First-principles data

dissociation of adsorbed CO into C* and O* on Rh(100) by r2SCAN+rVV10//rev-vdW-DF2 (remark: not checked against measurements) → ΔE_r (each adsorbed species calculated separately) 0.05 eV
bixbyite In2O3(111), clean surface, band of the antisymmetric Mo-O stretch of O bonded to In and Mo (2 modes per cell) at the reacting site after the step MoO2Cl2 → MoO2Cl* + Cl*, in-plane cell area of 1.8 nm² by DFT (PBEsol) (remark: other bonds also changed, which the equation doesn't show; the product may have lower forms) → d_avg of the bonds involved in the stretching mode 1.740 Å
hexagonal lanthanum oxide in P-3m1, Cu_{La}, charge +1, spin 1/2, about C1 symmetry, nucleus: La with 7 O at 2.33 to 2.78 Å, 2.78 Å from the atom with the most spin by hybrid DFT (HSE06) (remark: a lower, rearranged state exists; the isotropic part lacks core polarization) → ¹³⁹La isotropic hyperfine coupling constant -12.3 MHz, b(¹³⁹La) (A∥ = a_iso + 2b) -1.05 MHz
a (100) superlattice of anatase TiO2 and ZrO2, 2 and 2 cation planes in turn, stress-free, space group P2/c by r2SCAN+rVV10 (remark: not checked against measurements) → normalized projection of the VBM onto O atoms 0.98, Ti contribution to the conduction band minimum 0.82, Zr contribution to the conduction band minimum 0.12, O contribution to the conduction band minimum 0.05
monoclinic zirconia in P2_1/c, Mg_{Zr}–Y_{Zr} pair, charge 0, spin 1/2, about C1 symmetry, nucleus: O with 3 Zr at 2.06 to 2.16 Å, 3.33 Å from the atom with the most spin by r2SCAN on HSE06 geometries (remark: in a test radical the isotropic part was over 25% off the all-electron value) → ¹⁷O isotropic hyperfine coupling constant -18.3 MHz, ¹⁷O dipolar hyperfine coupling T (A∥ = a_iso + 2T) -15.1 MHz
NiSi2 (nickel disilicide) in Fm-3m, Mn_{Ni}, chemical-potential range limited by precipitation of the pure elements or by vacancies forming spontaneously, without other compounds as competing phases by PBEsol on r2SCAN geometries (remark: not checked against measurements) → dissolution energy of Mn from bulk Mn (Ni-rich) -0.47 eV, dissolution energy of Mn from bulk Mn (Si-rich) -1.83 eV
beta-gallium oxide in C2/m, C_{i}, charge +1, spin 1/2, about C1 symmetry, nucleus: Ga with 6 O at 1.92 to 2.14 Å, 4.58 Å from the atom with the most spin by PBEsol on HSE06 geometries (remark: this charge is never the stable one) → ⁶⁹Ga quadrupole coupling constant 12.7 MHz, N↑ − N↓ in the atom's Voronoi cell 0.006 electrons
Si2N2O in Cmc21, Mn on Si's site, net spin 3 μB at charge 0 and 4 μB at charge -1 by DD-r2SCAN (remark: such barriers missed their lab check, and real ones can be far lower) → classical barrier for hole capture at charge state -1 (configuration-coordinate diagram) 1.04 eV, Marcus activation energy for hole capture by the defect in charge state -1 0.61 eV
orthorhombic (Pca2_1) Hf0.5Zr0.5O2(001) ferroelectric capacitor with Ta-terminated TaN(111) electrodes at zero bias, ordered-alloy film 8 cation planes thick, rock-salt TaN strained to match it, abrupt single-domain model, polarization from the cubic fluorite reference, 1/2 fewer O per outermost cation at the top interface, P pointing toward the top interface by r2SCAN+rVV10 (remark: not checked against measurements; an electrode reconstructed) → normal component of the electric field within the film (negative if directed against the polarisation) -2.3 MV/cm
AlSb in F-43m, recoiling Sb atom, bonded to 4 Al, 144-atom cell at 0 K, kicked about 3° off [-1-1-1], 3° from pointing at a bonded neighbour, on a line that passes 0.1 Å from the Al atom 2.7 Å ahead, one trajectory after a recoil of 10.9 eV by HSE06 on r2SCAN geometries (remark: not checked against measurements) → total formation energy of the relaxed residual defects 4.92 eV
orthorhombic (Pca2_1) Hf0.5Zr0.5O2(001) ferroelectric capacitor with Ti-terminated TiN(111) electrodes at zero bias, 8 cation planes thick, ordered alloy, rock-salt TiN strained to fit the film, abrupt single-domain model, polarization counted from cubic fluorite, with 1/2 O added and 1/2 H added for each outermost cation at its top interface, polarized toward the top interface by RPBE on r2SCAN+rVV10 geometries (remark: not checked against measurements; the reference film became distorted at an interface; includes any change in the interface's reconstruction) → hydroxylation energy of the stoichiometric interface relative to O2 and H2 at 0 K, uncorrected -5.13 eV per OH added
OH-terminated α-cristobalite SiO2(101) bearing 4.9 single Si–OH groups per square nanometer, Si atom (in C5H14OSbSiTe; bonded to 3 C and Te) of the adsorbed product of the step O-Sb(OEt)2* + Te(SiMe3)2 → O-Sb(OEt)(Te(SiMe3))* + SiMe3(OEt) (earlier: Sb(OEt)3 binds at O-H and loses OEt as EtOH), surface coverage 0.61 nm⁻² by HSE06 ΔSCF on r2SCAN+rVV10 geometries (remark: its lab check passed, but had no case like this; the product may have lower forms; less sure, as electrons probably drifted into a level that the hole pulls down) → Si 2p3/2 core-level binding energy (CLBE, from the surface's pre-adsorption vacuum level, aligned to one measured peak) 106.02 eV, ΔBE(Si 2p3/2) vs. the substrate peak -2.68 eV
GaN (gallium nitride), Li_{Ga}–Sn_{Ga} pair, charge -1, Cs symmetry, local vibrational mode: the 5th highest of 9, in a phonon gap by DFT (r2SCAN) (remark: its lab check passed, but had no case like this) → harmonic frequency 505 cm⁻¹, harmonic LVM frequency for ¹⁵N instead of ¹⁴N at one nitrogen located 2.04 Å from the defect lithium 496 cm⁻¹
reaction Al(N(CH3)2)(iPr-amd)* → Al(iPr-amd)* + N(CH3)2* on Al-terminated Ni2Al3(10-11), iPr-amd: N,N'-diisopropylacetamidinate by rev-vdW-DF2 (remark: this method missed its lab check) → activation barrier relative to the adsorbed reactant 0.70 eV
AlN (aluminum nitride), Ir_{Al}, charge +1, spin 1/2, about C1 symmetry, nucleus: N with 3 Al at 1.87 to 1.92 Å and 1 Ir at 1.97 Å, 1.97 Å from the atom with the most spin by DD-PBE0 on HSE06 geometries → ¹⁴N isotropic hyperfine coupling constant 9.86 MHz, nitrogen-14 anisotropic hyperfine parameter (A∥ − a)/2 6.51 MHz, N↑ − N↓ in the atom's Voronoi cell 0.116 electrons
amorphous In-Ga oxide (In:Ga = 2:1), O atom (bonded to 2 In and 2 Ga; 3.51 Å from the defect) at an O vacancy (charge 0; the missing O was bonded to 4 In; nearest metals In at 1.8 Å, In at 1.9 Å, In at 2.4 Å, In at 2.5 Å and Ga at 3.5 Å) by DFT (r2SCAN) (remark: such values missed their lab check; a learned potential made the glass; the sign means little, as η is near 1) → ¹⁷O quadrupole coupling C_Q (eQV_zz/h) 2.93 MHz, η (EFG) 1
a-In–Ga–Zn–O with cation ratio In:Ga:Zn = 2:3:1, O atom (bonded to 2 In and 2 Ga; to 3 Ga without the defect; 2.54 Å from the defect) at interstitial H (charge -1; as a hydroxyl; nearest metals Ga at 2.3 Å, Zn at 2.5 Å, In at 2.6 Å, Ga at 3.1 Å and In at 3.1 Å) by DFT (r2SCAN) (remark: not checked against measurements; a learned potential made the glass; metals trap two of the electrons, and in HSE06 such forms are almost never as stable as charge +1; includes a lasting rearrangement of the glass; without the cell's charged background, about 0.2 eV higher per unit of positive charge; with the core hole its sign may differ) → O 1s binding energy shift in the initial-state approximation, relative to the O mean in the pristine film -0.13 eV, initial-state contribution to the O 1s binding energy shift, referenced to the same atom with no defect present -0.88 eV
InGaZnO4 (IGZO) in P2/m, Li_{Zn}–N_{O} pair, ordered-cation cell, O site, neighbours 2 Ga + 2 Zn, d_avg = 1.99 Å, M = 1 μB (q = +3), M = 2 μB (q = +2), metastable at q = +2 by hybrid DFT (HSE06) (remark: one charge is never the lowest (negative U); such energies were too low in their lab check) → E_opt (vertical), electron photoionization to the conduction band from charge +2 2.01 eV, vertical photoluminescence energy for hole capture at charge +2 1.01 eV
Cr segregated at the Σ3 (112)[1-10] symmetric tilt grain boundary in fcc Cu, A = 0.63 nm² per solute by DFT (r2SCAN) (remark: only its sign was checked against measurements) → Rice-Wang strengthening energy per solute atom (positive = strengthening, negative = embrittling), solute in its most stable site on either fracture surface 0.05 eV, change in the Griffith work of interfacial separation due to the solute (most stable site on either fracture surface) 0.01 J/m²
Nb on W's site beside P on S's site in free-standing monolayer 2H-WS2 by hybrid DFT (HSE06) (remark: a lower bound, as the guest's own compounds aren't counted; not checked against measurements) → formation energy when neutral (W-rich, with Nb from bcc Nb and P from black P) 0.26 eV, formation energy when neutral (S-rich, with Nb from bcc Nb and P from black P) -1.11 eV
Zn diffusion along the coincidence interface of Ru(0001) with O-terminated α-quartz SiO2(0001), domain-matched at 13:4 surface unit cells, 13.9° twist, SiO2 carrying strains of -0.9% and -0.9% by DFT (PBEsol) (remark: the same calculation in r2SCAN missed its lab check; an idealized interface; metastable, as the host can rebuild around the defect) → energy difference between the Zn interstitial or interstitialcy and the most stable state of Zn there 0.10 eV
OH-terminated m-HfO2(001) (7.6 bridging OH nm⁻²), S atom (bonded to 2 H, and to Hf of the surface; donating 2 H bonds to O) of intact adsorbed H2S, surface coverage 0.95 nm⁻² by HSE06 ΔSCF on r2SCAN+rVV10 geometries (remark: not checked against measurements) → ΔE_B(S 2p3/2) relative to S bound to 2 H in H2S(g) -1.31 eV
single Ti atom adsorbed at a close-packed step of Al(100) by RPBE (remark: the same calculation in r2SCAN+rVV10 missed its lab check on metal adatoms; the adatom is metastable, as it's lower once it enters or rearranges the surface) → adsorption energy at the step foot, relative to the free atom (negative = bound) -3.867 eV
H occupying a subsurface interstitial site under ferromagnetic Ni(111), weakest-bound of 5 H_ads per cell (10.5 nm⁻²) taken to its lowest-energy site with depth between 2.15 and 4.3 Å, the rest remaining H_ads by rev-vdW-DF2 → Δz of H from the topmost clean-surface atoms (positive outward) -2.99 Å, H–Ni NN distance 1.78 Å, distance from H to its nearest H neighbor in the adlayer 4.20 Å, q_Bader(H) -0.17 e, change in the slab's magnetic moment -2.4 μ_B
Ru(0001) with a (2×2) O adlayer at quarter-monolayer coverage in hcp hollows, band of the skeletal bend at N bonded to two C and Ti (mixed with the skeletal bend at Ti bonded to three N, two O and three Ru; 2 modes per cell) at the reacting site after the step Ti(NMe2)4 → Ti(NMe2)3* + NMe2*, in-plane cell area of 1.0 nm² by DFT (PBEsol) (remark: not checked against measurements; the product may have lower forms) → infrared intensity per cell for polarization perpendicular to the surface 0.4 km/mol
Hdmap adsorbed on Al/Cu-terminated η2-CuAl(001) (axes b < c < a), Hdmap: 1-dimethylamino-2-propanol by detailed balance with unit sticking on optB88-vdW//rev-vdW-DF2 (remark: the same calculation in rev-vdW-DF2 missed its lab check on binding energies) → log10 of the thermal desorption rate constant k_des in s⁻¹ at 200 °C 2.3, log10 of the thermal desorption rate constant k_des in s⁻¹ at 300 °C 5.1, log10 of the thermal desorption rate constant k_des in s⁻¹ at 400 °C 7.0
alpha-Al2O3 in R-3c, interstitial W, net spin 2 μB at charge +2 and 1 μB at charge +1 by hybrid DFT (HSE06) → E(+/2+) - E_VBM 5.45 eV, E_CBM - E(+/2+) 2.66 eV
Si (silicon), N_{Si}–Sb_{Si} pair, most stable configuration of each charge state by hybrid DFT (HSE06) → minimum principal component of the elastic dipole tensor for q = 0 (positive = expansive) -14.4 eV, intermediate principal elastic dipole component, charge 0 (sign convention: positive = expansive) -14.4 eV, highest principal component of the elastic dipole tensor, P_max (charge state 0, positive for expansion of the host) 7.2 eV
solid Mn(hfac)2(C3H6O)2 (C3H6O has SMILES CC(C)=O), molecular crystal, space group Cc, an ordered model of a disordered crystal by rev-vdW-DF2 (remark: this method missed its lab check on differences between like compounds; probably too high, as the crystal has no thermal expansion or disorder; a very soft mode may overstate the entropy and pressure) → subl. entropy (298 K, 1 bar) 324 J/(mol K)
adsorbed C2H5 → adsorbed C2H4 + adsorbed H on θ-CuAl2(101) with Al/Cu termination by r2SCAN+rVV10//rev-vdW-DF2 (remark: not checked against measurements) → ΔE_r (each adsorbed species calculated separately) 0.65 eV
[V(NO3)(H2O)5]²⁺ dissolved in water, capped trigonal prismatic, triplet, ligand bound by 2 O; ligand, in any protonation state: nitrate by B3LYP-D4/C-PCM with no outer waters → d(O–H) of the most positively charged hydrogen 0.973 Å, zero-point energy 375.2 kJ mol⁻¹, coordination number of vanadium 7
Ag(001)/P4mm-KNbO3(001)/Ag(001) junction in short circuit, 17 cation planes thick, ending in NbO2, fcc Ag strained to fit the film, started as one domain, polarity named as it started, at the interface that the polarization points toward by r2SCAN+rVV10 (remark: not checked against measurements; the film split into two opposed domains, so its polarization and field are only means) → interfacial O–Ag contact density (O in the film, Ag in the electrode) 12.7 per nm², minimum O(film)–Ag(electrode) interatomic distance d_min 2.47 Å, average contact length d_avg from oxygen in the film to silver in the electrode 2.47 Å, interfacial Nb–Ag contact density (Nb in the film, Ag in the electrode) 25.4 per nm², minimum Nb(film)–Ag(electrode) interatomic distance d_min 3.36 Å, average contact length d_avg from niobium in the film to silver in the electrode 3.36 Å